[r2SCAN + T-matrix] zinc-blende InAs [F-43m], Ga on In's site, neutral (remark: not checked against measurements; the host's gap nearly or wholly closes in this functional): resonant frequency of phonon–defect scattering = 2.4 THz
[PBEsol (partly with r2SCAN force constants) + T-matrix] c-BN, In on the B site, neutral (remark: not checked against measurements; from a small supercell, whose images affect the defect strongly): resonant frequency of phonon–defect scattering = 5.2 THz
[HSE06 (partly with r2SCAN force constants) + T-matrix] zinc-blende GaAs [F-43m], Sn on As's site, charge -1 (remark: not checked against measurements; the defect's scattering is probably a little low; a weak resonance can come from the cell's size): resonant frequency of phonon–defect scattering = 1.9 THz
[r2SCAN + T-matrix] 4H-SiC [P6_3mc], Zn on the Si site, 4H polytype, hexagonal (h) Si site, neutral, 2 unpaired electrons (remark: not checked against measurements; leaves out scattering by the defect's spin or reorientation; rough, as its electronic state depends on the k-points): resonant frequency of phonon–defect scattering = 4.9 THz